AuCuPd7 (space group Cm) by HSE06 hybrid DFT => ΔHf -0.1 eV per atom